{"formula": "KCu3O2", "sg": "P2", "xc": "PBEsol", "remark": "doubtful", "mh* (harmonic average over directions) [m0]": 2.138}
{"formula": "CaAl2B2O7", "sg": "R32", "xc": "r2SCAN", "remark": "doubtful", "mh* (harmonic average over directions) [m0]": 4.458}
{"formula": "Ag2TiSTe2", "sg": "Cmc21", "xc": "HSE06", "remark": "doubtful: the cells may differ in a second way, such as a distortion that only some of them made, so their differences needn't come from the stated change", "mh* (harmonic average over directions) [m0]": 0.266}
{"formula": "Ba2HfS2Se2", "sg": "I4/mmm", "xc": "HSE06", "remark": "doubtful", "mh* (harmonic average over directions) [m0]": 0.604}
{"formula": "Si3Ge2Sn", "sg": "Imm2", "xc": "PBEsol", "remark": "doubtful: the gap is so narrow that the bands may be inverted", "mh* (harmonic average over directions) [m0]": 0.125}
{"formula": "Ba5Bi2OTe", "sg": "P4/mmm", "xc": "PBEsol", "mh* (harmonic average over directions) [m0]": 0.155, "VRH shear modulus G [GPa]": 18.87, "Hill-averaged Young's modulus [GPa]": 47.77, "elastic stiffness constant C11 [GPa]": 66.31, "elastic stiffness constant C12 [GPa]": 20.82}
{"formula": "LuH2Cl", "sg": "R-3m", "xc": "optPBE-vdW", "mh* (harmonic average over directions) [m0]": 0.239, "VRH shear modulus G [GPa]": 24.13, "Hill-averaged Young's modulus [GPa]": 60.51, "elastic stiffness constant C11 [GPa]": 139.5, "elastic stiffness constant C12 [GPa]": 37.96}
{"formula": "Pb3Sn3Se2S4", "sg": "P1", "xc": "revTPSS", "mh* (harmonic average over directions) [m0]": 0.374}
{"formula": "CsRbInGaO4", "sg": "I-4", "xc": "PBEsol", "mh* (harmonic average over directions) [m0]": 2.042, "VRH shear modulus G [GPa]": 19.30, "Hill-averaged Young's modulus [GPa]": 51.95, "elastic stiffness constant C11 [GPa]": 114.7, "elastic stiffness constant C12 [GPa]": 36.11, "elastic stiffness constant C13 [GPa]": 47.88}
{"formula": "KRbLi2I4", "sg": "Amm2", "xc": "PBEsol", "mh* (harmonic average over directions) [m0]": 0.888, "highest Gamma-point phonon wavenumber of the calculated cell [cm⁻¹]": 321.1}
{"formula": "Li2RhO2F", "sg": "P-3m1", "xc": "r²SCAN+D3(BJ)", "remark": "doubtful", "mh* (harmonic average over directions) [m0]": 5.189}
{"formula": "BaPb2O3", "sg": "Immm", "xc": "PBEsol", "mh* (harmonic average over directions) [m0]": 0.349}
{"formula": "CuScSe2", "sg": "I-42d", "xc": "PBEsol", "remark": "doubtful", "mh* (harmonic average over directions) [m0]": 1.502}
{"formula": "TiSb2O6F2", "sg": "P-3", "xc": "rVV10", "remark": "doubtful", "mh* (harmonic average over directions) [m0]": 3.050}
{"formula": "InGaAlAs3", "sg": "P3m1", "xc": "r²SCAN+D3(BJ)", "mh* (harmonic average over directions) [m0]": 0.149}
{"formula": "SrGeSO6", "sg": "P312", "xc": "rMGGAC", "remark": "doubtful", "mh* (harmonic average over directions) [m0]": 5.226}
{"formula": "AuTlI3Br", "sg": "Cc", "xc": "rVV10", "remark": "doubtful: the gap is so narrow that the bands may be inverted", "mh* (harmonic average over directions) [m0]": 0.814}
{"formula": "CuCoS2", "sg": "P21/m", "xc": "LDA+U", "remark": "doubtful: the gap is so narrow that the bands may be inverted", "mh* (harmonic average over directions) [m0]": 0.764}
{"formula": "Cs2HgIBr3", "sg": "Immm", "xc": "LDA", "mh* (harmonic average over directions) [m0]": 0.363, "VRH shear modulus G [GPa]": 5.82, "Hill-averaged Young's modulus [GPa]": 15.95, "Voigt-Reuss-Hill Poisson ratio ν_VRH": 0.371, "longitudinal wave speed cL in a polycrystal [km/s]": 2.387}
{"formula": "ScIn5N6", "sg": "P3m1", "xc": "TM", "remark": "doubtful: the gap is so narrow that the bands may be inverted", "mh* (harmonic average over directions) [m0]": 0.175}
{"formula": "Au2BrI", "sg": "P-421m", "xc": "r²SCAN-L", "mh* (harmonic average over directions) [m0]": 0.635}
{"formula": "ZnCd3O2S2", "sg": "C2", "xc": "r2SCAN", "mh* (harmonic average over directions) [m0]": 0.348, "highest Gamma-point phonon wavenumber of the calculated cell [cm⁻¹]": 469.3, "energy of mixing ΔE_mix (reference states: Cd2OS and Zn2OS, both in space group I-42d) [meV/atom]": -0.196}
{"formula": "Y2Cu2Sn2Se5S", "sg": "P1", "xc": "r2SCAN", "remark": "doubtful: this method may have relaxed the cell to another structure than the given one", "mh* (harmonic average over directions) [m0]": 1.034}
{"formula": "HfV3S6", "sg": "R-3", "xc": "r²SCAN-L", "mh* (harmonic average over directions) [m0]": 2.241}